Calculated properties

Crystal	Symmetry	Case	Method	Remark	Result
CaPtAl₂	Cmcm	lattice parameters set to BaPtAl₂ values	HSEsol	-	density of states within about 0.2 eV of the Fermi level 0.399 states/eV per atom
SrAuGe2	Cmcm	-1% biaxial strain in the (001) plane	BLYP	-	density of states within about 0.2 eV of the Fermi level 0.391 states/eV per atom
CoAu2In2	P-3m1	-	DFT (LDA)	-	density of states within about 0.2 eV of the Fermi level 1.262 states/eV per atom; spin polarisation near the Fermi level -75.77 %; largest spin moment on one atom 1.579 μB
ordered WGe₀.₅Sn₁.₅	Cm	-	TPSS	-	density of states within about 0.2 eV of the Fermi level 0.279 states/eV per atom
Ba₂HfMoO₆	Fm-3m	-	r2SCAN+rVV10	doubtful: a missing or small moment may come from starting with too little spin, or none	density of states within about 0.2 eV of the Fermi level 0.470 states/eV per atom
Hf2TiSSe5	P3m1	+1.5% biaxial strain in the (0001) plane	LDA+SOC	-	density of states within about 0.2 eV of the Fermi level 0.160 states/eV per atom
CaFe₂Si₂	I4/mmm	under 2 GPa pressure	DFT (LDA)	-	density of states within about 0.2 eV of the Fermi level 0.980 states/eV per atom; spin polarisation near the Fermi level -52.48 %; largest spin moment on one atom 1.235 μB
SrIr₂P₂	I4/mmm	-3% [110] uniaxial strain	DFT-HSE06	-	density of states within about 0.2 eV of the Fermi level 0.332 states/eV per atom; energy relative to the unstrained cell 18.12 meV/atom; uniaxial stress, positive in tension -10.76 GPa
Zr2Co3Ni	R-3m	+1.5% biaxial strain in the (10-10) plane, other dimensions held	DFT-HSE06	-	density of states within about 0.2 eV of the Fermi level 0.840 states/eV per atom; energy relative to the unstrained cell 7.917 meV/atom; mean in-plane stress, positive in tension 6.041 GPa
La2Pd4Pt2Ga	C2/m	-	DFT-PBEsol	-	density of states within about 0.2 eV of the Fermi level 0.379 states/eV per atom
MgScIr4	F-43m	-	DFT (LDA)	-	density of states within about 0.2 eV of the Fermi level 0.896 states/eV per atom
VRh	P4/mmm	sheared by +3.38% between the [110] and [001] axes	r2SCAN+SOC	-	density of states within about 0.2 eV of the Fermi level 1.041 states/eV per atom; mean Fermi velocity 4.498 10⁵ m/s; energy relative to the unstrained cell 6.135 meV/atom; shear stress 4.200 GPa